First-principles data

Within r2SCAN, from the Fermi surface, Sc$_{3}$SiN$_{2}$ [P6$_{3}$/mmc] is found to have an average plasma frequency ω$_{p}$ of 3.58 eV.
Within r2SCAN+rVV10, BeCd$_{2}$ZnAs$_{8}$ [P-1] is found to have a modulus of rigidity (G) of 28 GPa and an elastic modulus (E) of 73 GPa.
lanthanum tritelluride [Cmcm] was studied in DFT-PBEsol, where its electron-phonon resistivity at 300 K equals 31.8 uOhm cm.
ScZrN$_{2}$ [I4$_{1}$/amd] (spin-orbit: if heavy) was studied in phonons alone in r2SCAN, at 300 K, where its ρ$_{ph}$(300 K) equals 13.02 uOhm cm and its electron mean free path λ at 300 K (r2SCAN, with any SOC correction) equals 9.2 nm.
ScTiRuRh [P4mm] was studied in DFT (r2SCAN), where its volume equals 15.5 A^3/atom.
Within r2SCAN+rVV10, a (0 2 1) slab of K$_{2}$Cu$_{3}$Se$_{3}$ [Cmcm] is found to have a γ$_{surf}$ of 0.26 J/m2.
Within a model fitted to full electron-phonon transport (PBEsol, on bands fitted to HSE06's, with spin-orbit coupling), ZnGa2SiAs4 [I-42m] (carriers: electrons) (remark: not converged) is found to have an optimal orientation-averaged n-type S²σ from a model fitted to full e-ph matrix elements of 54 μW/(cm K²).
Sr$_{2}$Pr$_{3}$As$_{4}$Br [P6$_{3}$/mmc] was studied in r2SCAN+rVV10, where its modulus of rigidity (G) equals 32 GPa and its elastic modulus (E) equals 80 GPa.
Within DFT (r2SCAN), ordered Mg$_{0.25}$Zn$_{0.75}$O [P6$_{3}$mc] is found to have a B$_{0}$ of 143 GPa.
Y3Ga5Si [P-62m] was studied in DFT (r2SCAN), where its modulus of rigidity (G) equals 66 GPa and its elastic modulus (E) equals 158 GPa.
TiNbB$_{4}$ [Cmcm] was studied in DFT (r2SCAN), where its electrical resistivity due to phonon scattering at 300 K in the direction of highest conductivity, calculated with r²SCAN equals 5.60 uOhm cm.
Bi2FeGaO6 [R3] was studied in r2SCAN+U, with HSE06's ε∞, where its g$_{33}$,max equals 132.4 mV m/N, its maximum thickness-extensional electromechanical coupling k_t² equals 38.9 %, its max. thickness-shear k² equals 66.8 % and its (e$_{31}$,f²/ε)_max equals 73.3 GPa.
rock-salt YN [Fm-3m] (temperature: 300) was studied in Boltzmann equation in PET-MAD, on a structure that the potential relaxed and DFT didn't, where its wave-like tunneling fraction of κ$_{L}$ at 300 K from the Boltzmann transport equation with a machine learning potential equals 0.95 %, its Γ$_{4ph}$/Γ$_{total}$ of heat-carrying modes (300 K, BTE, ML potential) equals 7.8 %, its MLIP-BTE mean free path Λ$_{50}$ at 50% thermal conductivity accumulation at 300 K equals 36.8 nm, its a-axis lattice thermal conductivity at 300 K (BTE, machine-learned potential) equals 16.66 W/(m·K), its lattice thermal conductivity along the b axis at 300 K from the Boltzmann transport equation with a machine-learning potential equals 16.66 W/(m·K) and its c-axis lattice thermal conductivity at 300 K from the Boltzmann transport equation with a machine-learned potential equals 16.66 W/(m·K).
TiGeSi [Fdd2] (spin-orbit: if heavy) was studied in DFT (r2SCAN), where its r2SCAN resistivity of a square wire of width 8 nm at 300 K, including any spin-orbit correction equals 25.7 uOhm cm.
A (3 1 0) slab of PrRe$_{4}$B$_{4}$ [P4$_{2}$/n] was studied in DFT (r2SCAN), where its γ$_{surf}$ equals 2.21 J/m2.
Within AMSET without the carriers' screening of phonons (r2SCAN's bands fitted to HSE06's, with spin-orbit coupling), CuSbTe2 [Pnma] (temperature: 600, bands: hse06, carriers: electrons, doping: 19) is found to have an intrinsic electron–polar-phonon scattering rate at 600 K of 76.9 per ps and a Seebeck coefficient calculated with AMSET at 600 K and an electron concentration of 10¹⁹ cm⁻³ of -420 μV K⁻¹.